Within DFT (PBEsol), tetragonal ZrVCu2Ge4 (P4mm, No. 99) is found to have a density of states within about 0.4 eV of the Fermi level of 0.352 states/eV per atom.
H_i^{0} in monoclinic Sr6AgIn (C2/m, No. 12) (32-atom cell) was studied in r2SCAN meta-GGA, where its density of states within about 0.4 eV of the Fermi level equals 0.891 states/eV per atom.
A 2D sheet of In3Se4 was studied in r2SCAN+SOC, where its density of states within about 0.4 eV of the Fermi level equals 0.175 states/eV per atom.
Ga_Sc^{0} in tetragonal Sc2CoNiGa10 (P4/mmm, No. 123) (28-atom cell) was studied in HSE06 hybrid DFT, where its density of states within about 0.4 eV of the Fermi level equals 0.272 states/eV per atom.
Within DFT (PBEsol), a neutral Al-on-Y antisite in YCu3Al2 (Cmcm) (24-atom cell) is found to have a density of states within about 0.4 eV of the Fermi level of 0.426 states/eV per atom.
Within HSE06 hybrid DFT, v_Ag^{0} in trigonal PtAgF6 (P-31c, No. 163) (48-atom cell) is found to have a density of states within about 0.4 eV of the Fermi level of 0.451 states/eV per atom.
V_Se^{0} (next to 1 Ti and 2 Zr) in monoclinic Zr2TiSn2Se10 (C2/m, No. 12) (30-atom cell) was studied in rVV10, where its density of states within about 0.4 eV of the Fermi level equals 0.339 states/eV per atom.
Ru_Hf (12-fold site) in tetragonal Hf5Te4 (I4/m, No. 87) (1 in 15) was studied in HSE06 hybrid DFT, where its density of states within about 0.4 eV of the Fermi level equals 0.466 states/eV per atom.
Within rev-vdW-DF2, W_Sn (5-fold site) in triclinic ZrSnS3Se (P1, No. 1) (1 in 4) is found to have a density of states within about 0.4 eV of the Fermi level of 0.175 states/eV per atom.
Ta6PtSn (Pm-3) was studied in MS1, where its density of states within about 0.4 eV of the Fermi level equals 1.071 states/eV per atom.
A neutral P vacancy in CaPt4P2 (P42/mnm) (28-atom cell) was studied in DFT (PBEsol), where its density of states within about 0.4 eV of the Fermi level equals 0.451 states/eV per atom.
Within DFT (PBEsol), Ba_La in tetragonal LaNiGa3 (I4mm, No. 107) (1 in 5) is found to have a density of states within about 0.4 eV of the Fermi level of 0.526 states/eV per atom.
Within r2SCAN meta-GGA, Ca_Sr (next to 6 P and 8 Pd) in orthorhombic Sr2Pd3P3 (Immm, No. 71) (12.5% Ca) is found to have a density of states within about 0.4 eV of the Fermi level of 0.341 states/eV per atom.
Si_C (next to 6 Ti) in trigonal HfTiGaC (P-3m1, No. 164) (1 in 8) was studied in r2SCAN meta-GGA, where its density of states within about 0.4 eV of the Fermi level equals 0.360 states/eV per atom.
Pd substituting for Au (site 2 of 3) in La2Au4Ga3Al (C222) (1 in 12) was studied in HISS, where its density of states within about 0.4 eV of the Fermi level equals 0.391 states/eV per atom.
Within r2SCAN+rVV10, V substituting for Nb in NbW3Mo2C3 (P3m1) (1 in 4) is found to have a density of states within about 0.4 eV of the Fermi level of 0.427 states/eV per atom.
A neutral B interstitial in Sc2GeSe (R-3m) (28-atom cell) was studied in r2SCAN meta-GGA, where its density of states within about 0.4 eV of the Fermi level equals 0.235 states/eV per atom.
Within HSE06 hybrid DFT, Cd_Al in tetragonal MnCo2Al (P4/mmm, No. 123) (1 in 8) is found to have a density of states within about 0.4 eV of the Fermi level of 0.322 states/eV per atom, a spin polarisation near the Fermi level of -12.11 %, a net spin moment of the cell of 48.84 μB and a largest spin moment on one atom of 3.616 μB.
Within r2SCAN meta-GGA, Si_Ga in trigonal Co2Ga2Sn (P-3m1, No. 164) (8.33% Si) is found to have a density of states within about 0.4 eV of the Fermi level of 0.644 states/eV per atom.
Nb2Cr (I4/mmm) was studied in r2SCAN meta-GGA, where its density of states within about 0.4 eV of the Fermi level equals 1.063 states/eV per atom.
Within r2SCAN+SOC, Nb substituting for Mo (next to 8 Mo and 4 Ni) in Mo6PtNi (P4/mmm) (1 in 24) is found to have a density of states within about 0.4 eV of the Fermi level of 0.872 states/eV per atom.
Ta_i^{0} in tetragonal ordered SrTa0.5Nb0.5O3 (P4/mmm, No. 123) (30-atom cell) was studied in AM05, where its density of states within about 0.4 eV of the Fermi level equals 0.281 states/eV per atom.
Si_Co^{0} (next to 4 Co, 4 Ir and 5 Si) in orthorhombic IrCo3Si2 (Pmc21, No. 26) (24-atom cell) was studied in SOGGA, where its density of states within about 0.4 eV of the Fermi level equals 0.728 states/eV per atom, its spin polarisation near the Fermi level equals -21.40 %, its net spin moment of the cell equals 4.832 μB and its largest spin moment on one atom equals 1.101 μB.
Within r2SCAN+rVV10, a neutral Pt vacancy in Hf2Pt3Ni3 (P63/mmc) (48-atom cell) is found to have a density of states within about 0.4 eV of the Fermi level of 0.215 states/eV per atom.